Formula, System, Functional, Remark, Result
"freestanding HfO₂ membrane with (101) faces and 2 cation layers, derived from the tetragonal P42/nmc polymorph", "Miller indices referred to a 3.6 × 3.6 × 5.2 Å cell, clean surface", LDA on r2SCAN+rVV10 geometries, not checked against measurements, surface energy (mean of both faces) 1.41 J/m²; energy relative to the bulk monoclinic (P21/c) phase 1100.3 meV per cation; energy of the crystal that it was cut from relative to the bulk monoclinic (P21/c) phase 114.6 meV per cation; magnitude of the difference between its faces' vacuum levels 0.00 eV
a free-standing (001) film of 8 cation layers cut from tetragonal (P42/nmc) ZrO2, "indexed on a 3.6 × 3.6 × 5.2 Å cell, with 2 H2O taken up on each face per 26 Å² cell", HSE06 on r2SCAN+rVV10 geometries, the same calculation in r2SCAN+rVV10 missed its lab check; it may have no barrier to the lower form; only metastable, "surface energy (mean of both faces, relative to the crystal and free H2O at 0 K) 0.27 J/m²; energy change from the bare film (per H2O taken up, negative if favorable) -0.807 eV"
M-phase (P21/c) Hf₀.₅Zr₀.₅O₂ (001) film with 6 layers of metal ions and vacuum on both sides, "alternate-plane Hf/Zr ordering, ε_biaxial = -3%, bare surfaces", one-shot HSE06 on r2SCAN+rVV10 orbitals and geometries, not checked against measurements, "surface energy (mean of both faces, relative to the equally strained crystal) 1.39 J/m²; energy relative to the bulk monoclinic (P21/c) phase without strain 442.3 meV per cation; energy of the equally strained crystal that it was cut from relative to the bulk monoclinic (P21/c) phase without strain 79.4 meV per cation"